Computed values

Calculations on YScO3 [Pnma, orthorhombic] with r2SCAN yield a lattice constant a of 5.724 Å, a lattice constant b of 7.925 Å, a lattice constant c of 5.429 Å, a density of 4.904 g/cm³, a mean distance to the nearest neighbour of 2.121 Å and a shortest distance from Sc to its first shell of neighbours of 2.084 Å. As measured, it has a density of 4.931 g/cm³ (perovskite, from unit-cell volume).
With PBEsol, we obtain for Fe2Co3Pd2 [C2/m] a density of states within about 0.2 eV of the Fermi level of 0.978 states/eV per atom, a spin polarisation near the Fermi level of -69.31 % and a largest spin moment on one atom of 2.716 μB.
With optB88-vdW, we obtain for HfPd2In [P4/mmm] a lowest optical phonon at the zone centre (negative if imaginary) of 81.61 cm⁻¹.
Calculations on Ni7Pd2 [P-31m, trigonal] with EAM (force field) yield an elastic constant C44 of 55.05 GPa, a Poisson's ratio (Hill average) of 0.327, a longitudinal speed of sound in a polycrystal of 5.013 km/s, a transverse speed of sound in a polycrystal of 2.544 km/s and an elastic Debye temperature of 371.5 K.
With evGW0@r2SCAN, we obtain for Zr2N2O [I4/mmm, tetragonal] a theoretical band gap of 2.94 eV.
With LDA, we obtain for Ir3CuAl4 [P2/m, monoclinic] (remark: doubtful: it includes the strain energy of another functional's geometry) a formation energy of -0.73 eV per atom.
With r2SCAN, we obtain for In2Au4BiSb [Amm2, orthorhombic] (under uniaxial strain of +1.6% in the [010] direction, other dimensions fixed) a density of states within about 0.4 eV of the Fermi level of 0.379 states/eV per atom and a uniaxial stress, positive in tension of 1.429 GPa.
Calculations on Y4Ag2ZnGa [R-3m, rhombohedral] with PBEsol yield a bulk modulus of 73 GPa.
With PBEsol, we obtain for Al6MoO12 [R-3, rhombohedral] (remark: doubtful) a mean electron effective mass of 6.12 electron masses.
With optB88-vdW, we obtain for In3Se4 [R-3m, rhombohedral] (remark: doubtful: it includes the strain energy of another functional's geometry) a formation energy of -0.54 eV per atom.
With GLLB-SC, we obtain for MgCdZn4Se6 [P3m1, trigonal] a mean electron effective mass of 0.13 electron masses.
Calculations on Al4Se4TeS [Pmm2, orthorhombic] (-1.5% (100) biaxial strain) with r2SCAN yield a lattice constant a of 7.174 Å, a lattice constant b of 7.032 Å, a lattice constant c of 10.85 Å, a density of 3.542 g/cm³, a mean distance to the nearest neighbour of 2.362 Å and a shortest distance from Al to its first shell of neighbours of 2.213 Å.